Computed values

A neutral Fe monovacancy (11-fold site) in Fe3GeTe2 (FGT) [P6_3/mmc] (36 atoms per supercell) was studied in rVV10, where its density of states within about 0.4 eV of the Fermi level equals 0.823 states/eV per atom, its spin polarisation near the Fermi level equals -18.65 %, its net spin moment of the cell equals 35.03 μB and its largest spin moment on one atom equals 2.436 μB.
Within HISS, In-site Cd in PtIn2 [Fm-3m] (substitution level 1/16) is found to have a density of states within about 0.4 eV of the Fermi level of 0.342 states/eV per atom.